Simulation summary

| Formula | Theory | Remark | Result |
|---|---|---|---|
| a-Si0.64Mg0.36O1.017N0.415 | r2SCAN+rVV10 | a learned potential made the glass; this method failed its lab check; its conductivities tend to be low | k_AF (T = 600 K) 1.37 W m⁻¹ K⁻¹ |
| a-Sb22Ge20Se43S15 | r2SCAN+rVV10 | a learned potential made the glass; this method failed its lab check; its conductivities tend to be low | k_AF (T = 600 K) 0.164 W m⁻¹ K⁻¹ |
| amorphous 42.9La2O3–35.7TiO2–14.3ZrO2–7.1SiO2 (mol%) | r2SCAN+rVV10 | a learned potential made the glass; this method failed its lab check; its conductivities tend to be low | k_AF (T = 600 K) 0.872 W m⁻¹ K⁻¹ |
| a-Ge25Se50Te25 | r2SCAN+rVV10 | a learned potential made the glass; this method failed its lab check; its conductivities tend to be low | k_AF (T = 100 K) 0.119 W m⁻¹ K⁻¹; k_AF (T = 150 K) 0.125 W m⁻¹ K⁻¹; k_AF (T = 200 K) 0.128 W m⁻¹ K⁻¹; k_AF (T = 250 K) 0.130 W m⁻¹ K⁻¹; k_AF (T = 400 K) 0.131 W m⁻¹ K⁻¹; k_AF (T = 500 K) 0.132 W m⁻¹ K⁻¹ |
| a-In17Se83 | r2SCAN+rVV10 | a learned potential made the glass; this method failed its lab check; its conductivities tend to be low | k_AF (T = 100 K) 0.135 W m⁻¹ K⁻¹; k_AF (T = 150 K) 0.142 W m⁻¹ K⁻¹; k_AF (T = 200 K) 0.144 W m⁻¹ K⁻¹; k_AF (T = 250 K) 0.146 W m⁻¹ K⁻¹; k_AF (T = 400 K) 0.147 W m⁻¹ K⁻¹; k_AF (T = 500 K) 0.148 W m⁻¹ K⁻¹ |
| amorphous Ge41Se59 | r2SCAN+rVV10 | a learned potential made the glass; this method failed its lab check; its conductivities tend to be low | k_AF (T = 600 K) 0.177 W m⁻¹ K⁻¹ |
| a-Si44H35C21 (density 1.864 g/cm³) | r2SCAN+rVV10 | a learned potential made the glass; the alloy has partly unmixed; this method failed its lab check; its conductivities tend to be low | k_AF (T = 100 K) 0.254 W m⁻¹ K⁻¹; k_AF (T = 150 K) 0.345 W m⁻¹ K⁻¹; k_AF (T = 200 K) 0.406 W m⁻¹ K⁻¹; k_AF (T = 250 K) 0.449 W m⁻¹ K⁻¹; k_AF (T = 400 K) 0.518 W m⁻¹ K⁻¹; k_AF (T = 500 K) 0.541 W m⁻¹ K⁻¹ |
| a-Hf0.59Si0.23Y0.18O1.296N0.409 | r2SCAN+rVV10 | a learned potential made the glass; this method failed its lab check; its conductivities tend to be low | k_AF (T = 600 K) 0.868 W m⁻¹ K⁻¹ |
| amorphous Ge28Se72 | r2SCAN+rVV10 | a learned potential made the glass; this method failed its lab check; its conductivities tend to be low | k_AF (T = 600 K) 0.149 W m⁻¹ K⁻¹ |
| amorphous Si15Ge5Te45S35 | r2SCAN+rVV10 | a learned potential made the glass; the alloy has partly unmixed; this method failed its lab check; its conductivities tend to be low | k_AF (T = 100 K) 0.114 W m⁻¹ K⁻¹; k_AF (T = 150 K) 0.122 W m⁻¹ K⁻¹; k_AF (T = 200 K) 0.126 W m⁻¹ K⁻¹; k_AF (T = 250 K) 0.128 W m⁻¹ K⁻¹; k_AF (T = 400 K) 0.131 W m⁻¹ K⁻¹; k_AF (T = 500 K) 0.132 W m⁻¹ K⁻¹ |
| a-Ge31Sb16Se53 | r2SCAN+rVV10 | a learned potential made the glass; this method failed its lab check; its conductivities tend to be low | k_AF (T = 100 K) 0.163 W m⁻¹ K⁻¹; k_AF (T = 150 K) 0.174 W m⁻¹ K⁻¹; k_AF (T = 200 K) 0.178 W m⁻¹ K⁻¹; k_AF (T = 250 K) 0.180 W m⁻¹ K⁻¹; k_AF (T = 400 K) 0.183 W m⁻¹ K⁻¹; k_AF (T = 500 K) 0.183 W m⁻¹ K⁻¹ |
| amorphous 51Nb2O5–49Ta2O5 (mol%) | r2SCAN+rVV10 | a learned potential made the glass; this method failed its lab check; its conductivities tend to be low | k_AF (T = 600 K) 0.808 W m⁻¹ K⁻¹ |
| a-Si33Te49Se18 | r2SCAN+rVV10 | a learned potential made the glass; this method failed its lab check; its conductivities tend to be low | k_AF (T = 100 K) 0.102 W m⁻¹ K⁻¹; k_AF (T = 150 K) 0.110 W m⁻¹ K⁻¹; k_AF (T = 200 K) 0.114 W m⁻¹ K⁻¹; k_AF (T = 250 K) 0.116 W m⁻¹ K⁻¹; k_AF (T = 400 K) 0.119 W m⁻¹ K⁻¹; k_AF (T = 500 K) 0.120 W m⁻¹ K⁻¹ |
| amorphous 73.4SiO2–20.3Al2O3–6.3P2O5 (mol%) | r2SCAN+rVV10 | a learned potential made the glass; this method failed its lab check; its conductivities tend to be low | k_AF (T = 600 K) 1.14 W m⁻¹ K⁻¹ |
| a-SiO1.43N0.38 | r2SCAN+rVV10 | a learned potential made the glass; this method failed its lab check; its conductivities tend to be low | k_AF (T = 600 K) 1.13 W m⁻¹ K⁻¹ |
| a-Si45N21C18H16 (density 2.093 g/cm³) | r2SCAN+rVV10 | a learned potential made the glass; this method failed its lab check; its conductivities tend to be low | k_AF (T = 100 K) 0.316 W m⁻¹ K⁻¹; k_AF (T = 150 K) 0.473 W m⁻¹ K⁻¹; k_AF (T = 200 K) 0.585 W m⁻¹ K⁻¹; k_AF (T = 250 K) 0.664 W m⁻¹ K⁻¹; k_AF (T = 400 K) 0.797 W m⁻¹ K⁻¹; k_AF (T = 500 K) 0.841 W m⁻¹ K⁻¹ |